HSE06 run on Ta2Se3 (010) [P21/m], film 5.0 angstroms in thickness finished: electron affinity = 3.9 eV
vdW-DF2 run on Zn5STe4 (100) [Imm2], film 4.2 angstroms in thickness finished: electron affinity = 3.6 eV
HISS run on MgPbSSe [P-6m2], (11-20) surface, 8.0 Å film finished: electron affinity = 3.3 eV
HSE06 run on Ag2HgGeTe4 [I-42m], (100) surface, 15.8 Å film finished: electron affinity = 4.8 eV